{"formula": "diffusion of the pair of substitutional S and a vacancy on Ru sites along the Σ5 (210)[001] symmetric tilt grain boundary in CsCl-type RuAl", "xc": "GGA-PBEsol", "remark": "not checked against measurements; the defect's lowest form includes an antisite, and might come apart", "segregation energy relative to the same defect in bulk RuAl (negative = favourable) [eV]": -1.97}